PBEsol ΔSCF on HSE06 geometries gives an O atom (bonded to 2 Si at 1.62 to 1.64 Å with an angle of 148°; 4.3 Å from the defect's centre; 1.0 Å into the amorphous SiO2 from the interface) at interstitial H (charge +1; 2.6 Å into the Si from the interface) in a stack of Si(111) with an overlayer of SiO2 (remark: atoms' shifts narrowly missed their lab check; one small model of the interface) an O 1s binding energy shift with respect to the same atom without the defect of 0.31 eV, an O 1s chemical shift due to initial-state effects, relative to the same atom in the defect-free system of 0.36 eV and a core-hole screening contribution to the O 1s shift with respect to the same atom in the absence of the defect of -0.05 eV.

a collision-limit estimate on r2SCAN-D4//PBE0-D3(BJ) gives the gas-phase reaction NbF4(OMe) → NbF4 + OMe (remark: not checked against measurements) a log10(k∞,max/s⁻¹) at 200 °C of -22.7, a log10(k∞,max/s⁻¹) at 300 °C of -15.3 and a log10(k∞,max/s⁻¹) at 400 °C of -10.2.

RPBE//rev-vdW-DF2 predicts that the reaction MoOCl4(g) + 4 SiH3CH3(g) → MoSi2(s) + 2 SiCl2(g) + CO(g) + 15/2 H2(g) + 3 CH3(g) (remark: this method missed its lab check, putting depositions too far uphill) has a reaction energy (electronic) of 7.66 eV, a ΔG_rxn (200 °C, each gas at 1 bar) of 1.59 eV, a ΔG_rxn (300 °C, each gas at 1 bar) of 0.52 eV and a ΔG_rxn (400 °C, each gas at 1 bar) of -0.56 eV.

DFT-r2SCAN gives N(O)–V(O) in cubic magnesium monoxide (No. 225) (charge -1, atom: O with 6 Mg at 2.06 to 2.15 Å, 3.0 Å from the defect) (remark: leaves out electrons in basins with no nucleus) a net Bader charge on O in the ground state of -1.68 e and a change in O Bader charge relative to the perfect crystal of -0.01 e.

DFT-r2SCAN predicts that an In atom (bonded to 6 O; 3.74 Å from the defect) at interstitial H (charge -1; as a hydroxyl; nearest metals In at 2.6 Å, In at 2.6 Å, In at 2.6 Å, In at 2.8 Å and In at 3.1 Å) in amorphous ternary oxide containing indium and gallium in a mole ratio of 3 to 1 (remark: such values missed their lab check, which had only other elements; a learned potential made the glass; it may ionize in a larger cell; metals trap two of the electrons, and in HSE06 such forms are almost never as stable as charge +1; includes a lasting rearrangement of the glass) has a ¹¹⁵In nuclear quadrupole coupling constant (C_Q) of 201 MHz and an asymmetry parameter of the nuclear quadrupole interaction of 0.54.

DFT-r2SCAN gives tetragonal (P42/nmc) ZrO2 with Ga on 6.25% of the cation sites and compensating vacancies on 1.56% of the O sites (clamped to the polar phase's (001) plane at -1% biaxial strain, in its own lowest orientation, one quasi-random Zr30Ga2O63 cell) (remark: not checked against measurements) a short lattice constant of the pseudocubic cell of 5.011 angstrom, an intermediate pseudocubic lattice parameter of 5.102 angstrom and a pseudocubic long-axis length of 5.228 angstrom.

transition-state theory on rev-vdW-DF2//r2SCAN+rVV10 predicts that the reaction [C6H6N]* + MoCl5 → Cl* + [C6H6N]MoCl4 at a full inhibitor layer of aniline (bound by aniline + OH* → C6H6N* + H2O; 4.2 per nm²), less one molecule per cell, on Cu2O(100) slab with 5.6 bridge-bonded OH per nm² (native Cu oxide model) (A = 1.43 nm², P = 10 Pa) (remark: not checked against measurements; a structure isn't fully relaxed; from a constrained structure, not a true saddle; the adsorbed precursor is ionized, so this holds only at about one per cell; with estimated vibrations) has a common logarithm of the forward reaction rate coefficient (per second, from the adsorbed state) at 400 °C of 0.3.

DFT-r2SCAN gives zinc blende Al0.75Sc0.25N with Si on 18.8% of the cation sites and compensating vacancies on 6.25% of the cation sites (stress-free, one quasi-random Al24Sc12Si9N48 cell) (remark: not checked against measurements) an a-axis length of 4.439 angstrom.

ωB97X-D3(BJ) predicts that the reactant complex of the gas-phase protolysis RhCp(CO)2 + HCOOH → Rh(HCOO)(CO)2 + CpH (total electron spin 0) has a distance between the H and C atoms that become bonded in the reaction of 2.82 angstrom and a Mayer bond order of the H–C bond formed in the reaction of 0.00.

rev-vdW-DF2 gives TaF3 surface species on a TaSi2(10-12) slab with silicon termination (remark: this method missed its lab check; some starts fell apart, so it may be short-lived) a chemisorption or physisorption energy (negative if bound) of -3.09 eV and an E_f [reference phases: Ta(s), HF(g), H2(g)] of -3.75 eV.

HISS predicts that Ir on Si's site in β-Si3N4 (P63/m) (net spin 1 μB at charge 0 and 2 μB at charge -1) (remark: the spin is unsure; such values missed their lab check) has a vertical photoluminescence energy for electron capture at charge 0 of 2.73 eV, a vertical defect-to-conduction-band transition energy, initial charge -1 of 4.34 eV, a vertical emission energy for radiative hole capture at charge state -1 of 2.29 eV and a vertical photoionisation energy for hole release from charge state 0 of 3.90 eV.

optB88-vdW on rev-vdW-DF2 geometries predicts that an ordered monolayer of the phosphonic acid C10H6F17O3P (R-PO(OH)2 → RPO3H* + ½ H2, R = 1H,1H,2H,2H-perfluorodecyl) on clean Mo(110) (3.58 molecules/nm², 1 per cell) (remark: not checked against measurements) has an average reaction energy per adsorbate (uncoated surface and gas as reference, negative = favourable) of -3.97 eV.

optB88-vdW//r2SCAN+rVV10 predicts that the reaction O-H* + Hf(NMe2)4 → O-Hf(NMe2)3* + HNMe2 (Hf(NMe2)4 = tetrakis(dimethylamido)hafnium) at a full inhibitor layer of trimethoxy(phenyl)silane (bound by SiPh(OMe)3 + H* → SiC8H11O2* + CH4O; 2.1 per nm²), less one molecule per cell, on amorphous SiO2 surface with an OH density of 4.1 nm⁻² (lateral cell area: 1.45 nm²) (remark: not checked against measurements; a higher saddle may lie on the way; an unconfirmed saddle; one patch of a glass that a learned potential made; the reference layer relaxed to a lower form; the slab has a lower form) has a transition-state level, with the zero of energy at the separated reactants of -1.17 eV and an activation energy E_a referenced to the adsorbed state of 0.19 eV.

binary-encounter-Bethe (BEB) theory on Hartree-Fock orbitals with an ωB97M-V threshold gives gaseous PCl2(OiPr) (name: dichloro(isopropoxy)phosphine) (remark: not checked against measurements) a total electron-impact ionization cross section at 100 eV of 17.3 Å², a total electron-impact ionization cross section at 200 eV of 13.7 Å², a total electron-impact ionization cross section at 500 eV of 8.06 Å² and a total electron-impact ionization cross section at 1000 eV of 4.88 Å².

DFT-r2SCAN predicts that an interstitial Ge atom in fluorinated silicate glass (SiOF) containing 7% F (charge state q = +2, electron chemical potential at midgap, average over the cells' most stable sites) (remark: not checked against measurements; the glass is a bond-switching model) has a formation energy in the Ge-rich limit (bulk Ge reference) of 4.28 eV and a formation energy with μ_Ge set to the energy of an isolated Ge atom of 0.40 eV.

PBEsol + Boltzmann transport with a constant mean free path gives δ′-LiAl3 (No. 221) (structure optimized with r2SCAN) (remark: the same calculation in r2SCAN missed its lab check; the mean Hall coefficient's sign depends on the scattering that is assumed) a weak-field ordinary Hall coefficient at 295 K of -0.078 ×10⁻¹⁰ m³/C.

RPBE on r2SCAN+rVV10 geometries gives one platinum atom on an unsupported 1T-phase PtSe2 monolayer with one selenium vacancy on the upper side (remark: not checked against measurements) a top-to-bottom penetration barrier (E_b) from the as-landed adsorbed state of 2.92 eV and a through-layer migration barrier for an atom landing on the lower face, relative to its landing site of 1.13 eV.

PBEsol on HSE06 geometries predicts that Cl(O) in monoclinic zirconium(IV) oxide (No. 14) (charge 0, spin 1/2, on the O site with 3 Zr at a mean 2.09 Å, about C1 symmetry, nucleus: Zr with 7 O at 2.03 to 2.32 Å, 4.02 Å from the atom with the most spin) has a Voronoi spin population of the atom of 0.034 electrons.

transition-state theory on rev-vdW-DF2//r2SCAN+rVV10 predicts that tricarbonyl(trimethylenemethane)ruthenium adsorbed on a full inhibitor layer of butylphosphonic acid (bound by BuPO3H2 → PC4H10O3* + ½ H2; 5.7 per nm²) on clean Ru(0001) (A = 1.57 nm², P = 10 Pa) (remark: not checked against measurements; the reference layer relaxed to a lower form; with estimated vibrations) has a log10 of the fractional coverage of physisorbed or chemisorbed intact molecules in equilibrium with the gas at 250 °C, not counting reactions of -10.2.

r2SCAN-D4/SMD//B3LYP-D4 gives the aqueous oxidation of the Si-Si bond of SiH2(OH)-Si(GeH3)3 (a cluster model of SiGe) by peracetic acid (3 extra explicit H2O, [etchant] = 1 M, multistep oxidation pathway) (remark: this method missed its lab check) a ΔG_RC relative to isolated reactants (T = 25 °C) of 22.2 kJ mol⁻¹, a Gibbs free energy of the intermediate (adduct) relative to the separated reactants at 25 °C of 60.0 kJ mol⁻¹, a G(TS2) − G(separated reactants) at 25 °C (TS2: Si–O formation, Si–Si and O–O cleavage) of 43.1 kJ mol⁻¹ and a G(product complex) − G(separated reactants) at 25 °C of -476.0 kJ mol⁻¹.

DFT (LDA) predicts that a (100) superlattice of rutile TiO2 and GeO2 (2 and 2 cation planes in turn, stress-free, space group Pmn21, the ideal rutile cell's axes, single domain at 0 K and fixed strain) (remark: the same calculation in r2SCAN+rVV10 missed its lab check; undoped rutile TiO2 comes out much too soft) has a mean static dielectric constant ε_0 of 50.3, an out-of-plane static dielectric constant of 25.3, an a-axis static dielectric constant of 25.3, a static ε_r along b of 30.7 and a static dielectric tensor component ε_cc of 94.9.

ωB97M-V/SMD//B3LYP-D4 predicts that the aqueous cleavage of the Ga-Sb bond of Ga(OH)2(H2O)-SbH2 (a cluster model of GaSb) by HF (3 further explicit waters, etchant at 1 mol/L, a second alternative to the lowest path found, a path on which the metal first binds the new group) (remark: this method missed its lab check; the metal has fewer neighbors than in many solids, so may react far more easily than its film; the metal may hold too few waters; ωB97M-V's barriers on metals are below measured ones) has a Gibbs energy of activation at 25 °C taken as the largest increase from the reactants or any preceding minimum of 126.9 kJ mol⁻¹.

LC-ωPBE-D3(BJ)/SMD//B3LYP-D4 with no outer waters gives Hf(OH)4(H2O)2 + C10H16N2O8 = Hf(C10H12N2O8)(H2O)2 + 4 H2O (aqueous) (ligand, in any protonation state: ethylenediaminetetraacetate) (remark: not checked against measurements, and ωB97M-V/SMD's mean absolute error on binding constants is 8.1 log units) a decimal logarithm of the equilibrium constant K at 25 °C of 38.1.

r2SCAN-D4/SMD//B3LYP-D4 gives the cleavage of the Si–N bond of Si(NH2)2-NH in cyclic Si(NH2)2NH(SiH2NH)2, a cluster model for silicon nitride, by aqueous HF2⁻ (3 additional explicit H₂O, etchant at 1 mol L⁻¹, associative reaction path) (remark: this method missed its lab check; the change with temperature is unreliable; ωB97M-V's Si-N barriers are far below those from measured etch rates) a common logarithm of the transition-state theory (TST) rate per bond per second in 1 molar etchant at 80 °C of 6.2.

ωB97M-V/SMD//B3LYP-D4 predicts that the aqueous cleavage of the Sn-N bond of Sn(OH)3-NHSn(OH)3 (a cluster model of the oxidised surface of a nitride of Sn) by HF (3 further explicit waters, etchant at 1 mol/L, a path on which the metal first binds the new group) (remark: this method missed its lab check; the change with temperature is unreliable; the metal has fewer neighbors than in many solids, so may react far more easily than its film; the metal may hold too few waters; ωB97M-V's barriers on metals are below measured ones; forms with a further bridge, which can be much lower, were left out) has a Gibbs energy of activation at 80 °C taken as the largest increase from the reactants or any preceding minimum of 55.9 kJ mol⁻¹ and a common logarithm of the transition-state theory (TST) rate per bond per second in 1 molar etchant at 80 °C of 4.6.

DFT-r2SCAN gives a Si dangling bond (backed by three Si) with added NH2 near the interface of HfO2 on Si(001) (d = 0.6 Å into Si, interface 1: upper Si(001)/HfO2) (remark: one site in one model; shallow levels aren't counted; a lower structure may be missing; the passivant also bonds to other atoms) a q for all E_F within the Si band gap of 0.00 e.

PBEsol ΔSCF on r2SCAN+rVV10 geometries gives a surface Al atom (bonded to 3 O, and to Cl of the adsorbate; 0.5 Å above the adsorbate-free surface's top heavy atom) beside reacted SiMeCl3 (split into CH3Cl2Si (on Al and O) and Cl (on Al)) on bare alpha-Al2O3 (0001) (adsorbate coverage of 0.73 per nm²) (remark: its lab check passed, but had no case like this; other products may be lower) a ΔE_B(Al 2p3/2) relative to the substrate line of -0.67 eV.

DFT-PBEsol predicts that the solute Si on the (111) surface of Cu (Fm-3m) (unreconstructed, with the A step (close-packed, with a square microfacet), on the vicinal (557) surface with terraces 12.4 Å wide, one Si per 7.6 Å of step, with Si attached to the step as an adatom) (remark: converged only to about 0.04 eV) has a work function change relative to the clean surface of 0.14 eV.

ωB97X-D3(BJ) predicts that gaseous TaF4(OtBu)⁻ (doublet, anion of: (tert-butoxo)tetrafluorotantalum) has a ∠(F–Ta–O)_max of 116 degrees.

ωB97M-V//ωB97X-D3(BJ) gives the dissociation of BeO⁻ into Be and O⁻ in the gas phase (remark: not checked against measurements) a dissociation energy D_0 of 5.05 eV.

DD-PBE0 on HSE06 geometries predicts that C(O) in beta-gallium sesquioxide (No. 12) (charge +3, spin 1/2, on the O site with 3 Ga at a mean 1.91 Å, about C1 symmetry, nucleus: Ga with 5 O at 1.90 to 2.01 Å, 3.41 Å from the atom with the most spin) (remark: this charge is never the stable one; the isotropic part lacks core polarization) has an isotropic hf interaction constant a of ⁶⁹Ga of 16.0 MHz and an axial hyperfine coupling constant b of ⁶⁹Ga (with A∥ = a + 2b) of 1.63 MHz.

r2SCAN with semicore states predicts that an O atom (bonded to 1 In and 3 Zn at 1.95 to 2.40 Å) in amorphous In-Ga-Zn-O (In:Ga:Zn = 2:1:2) (non-defective cell, melt-quench realization 2) (remark: such values missed their lab check; a learned potential made the glass) has a ¹⁷O quadrupole coupling C_Q (eQV_zz/h) of 2.57 MHz.